Within r2SCAN+rVV10, (dimethylamino)dimethyl(3,3,3-trifluoropropyl)silane adsorbed on clean (100)-oriented TiN surface (1.16 nm² cell) is found to have a shortest distance from the molecule's N to the surface's Ti of 2.56 Å, an elongation of the molecule's most stretched Si-N bond on adsorption of 3 % and a net Bader charge of the adsorbed molecule of -0.12 e.